1. Ca4PtAu (101) surface (P4/mmm, No. 123), 16.2 Å film: PET-OMat-S (machine-learned potential) surface formation energy 0.40 J/m²
2. Y2GaSi2 (Immm), (100) surface, 6.0 Å film: SCAN+rVV10 computed Eg 0.00 eV
3. CdAs2 (I4_122, No. 98), substitutional vanadium impurity at the cadmium site, 1 in 16: HSE06 (remark: doubtful) computed maximum gap around the Fermi energy 0.906 eV [experimental value: undoped CdAs2 (I4122): band gap = 1.0 eV (298 K)]
4. CaLa2CoO6 (R-3): r²SCAN+rVV10 electronic DOS in a window of about ±0.4 eV centered on the Fermi energy 0.329 states/eV per atom, degree of spin polarisation around EF -98.20 %, maximum spin magnetic moment on a single atom 0.794 μB
5. VPd3 (P6_3/mmc, No. 194), substitutional silver impurity at the palladium site (Ag_Pd), 1 in 18: r2SCAN electronic DOS in a window of about ±0.4 eV centered on the Fermi energy 0.755 states/eV per atom, degree of spin polarisation around EF 55.46 %, net spin magnetization integrated over the cell 8.794 μB, maximum spin magnetic moment on a single atom 1.559 μB
6. In3As2Sb (P-3m1, No. 164), neutral antimony interstitial (Sb_i), 24-atom cell: HISS electronic DOS in a window of about ±0.4 eV centered on the Fermi energy 0.238 states/eV per atom
7. YScCu (P4/nmm, No. 129), neutral copper on the scandium site (Cu_Sc), 24-atom cell: HSE12s electronic DOS in a window of about ±0.4 eV centered on the Fermi energy 0.905 states/eV per atom
8. Sc3Pd7 (100) surface (C2/m, No. 12), 14.1 Å film: r2SCAN WF 3.66 eV
9. Mn5B2Ge (I4/mcm, No. 140): PET-OMat-S (machine-learned potential) ΔEf -0.34 eV atom⁻¹
10. BaGa4Al3 (P4/mmm, No. 123): MS-PBEl electronic DOS in a window of about ±0.4 eV centered on the Fermi energy 0.290 states/eV per atom
11. YCo2P2 (P-3m1), neutral P vacancy, 30-atom cell, from the pure elements: HSE06 (remark: doubtful: it includes the strain energy of another functional's geometry) formation energy E_f 4.31 eV
12. MgC2O4 (P21/c), neutral Cu interstitial, 28-atom cell: revTPSS computed maximum gap around the Fermi energy 1.496 eV, computed gap between the highest occupied and lowest unoccupied levels 0.000 eV
13. CaAuAl (P4/nmm, No. 129), substitutional tin impurity at the aluminum site (Sn_Al), 1 in 8: r²SCAN+SOC electronic DOS in a window of about ±0.4 eV centered on the Fermi energy 0.415 states/eV per atom
14. Cd4Zn4S5Te3 (P3m1, No. 156), neutral zinc vacancy (V_Zn) (next to 4 Te), 48-atom cell, from the pure elements: MACE-MPA-0 (machine-learned potential) formation energy E_f 1.41 eV
15. cubic BaNbO3, substitutional tungsten impurity at the niobium site (W_Nb), 1 in 7: BEEF-vdW electronic DOS in a window of about ±0.4 eV centered on the Fermi energy 0.274 states/eV per atom
16. YSc2GaN (P4/mmm, No. 123), neutral oxygen interstitial (O_i), 30-atom cell: HSE06 electronic DOS in a window of about ±0.4 eV centered on the Fermi energy 0.331 states/eV per atom
17. Hg3As2Cl2 (P-1, No. 2), substitutional bromine impurity at the chlorine site (Br_Cl), 1 in 10: r²SCAN+D3(BJ) a 4.391 Å, b-axis length 5.972 Å, lattice constant c 8.364 Å, average nearest-neighbor distance at the doped site 2.547 Å, volumetric strain based on volume per atom 0.598 %
18. Sc6NiGa5 (Cmmm, No. 65): PET-OMat-S (machine-learned potential) bulk modulus 80 GPa
19. GaAl6P6As (R3m), neutral Al vacancy (site 3 of 6), 42-atom cell, from the pure elements: r2SCAN formation energy E_f 5.41 eV
20. CaNiPd3Ga6 (P-6m2, No. 187): PET-OMat-S (machine-learned potential) volume 16.9 Å3/atom
21. Zn2GaNO2 (100) surface (Cmc2_1, No. 36), 14.4 Å film: r²SCAN+D4 computed minimum direct band gap 1.779 eV
22. Ta7VC8 (P-1): r2SCAN electronic DOS in a window of about ±0.4 eV centered on the Fermi energy 0.339 states/eV per atom
23. Zn4SSe2Te (11-20) surface (R3m, No. 160), 8.0 Å film: PBEsol computed Eg 1.86 eV
24. Fe2GaAl (Pm-3m), Ge substituting for Ga (site 1 of 2), 1 in 8: PBEsol+DMFT largest screened d-shell local moment in the paramagnetic phase 0.772 μB, maximum short-time (τ = 0) d-shell moment 1.853 μB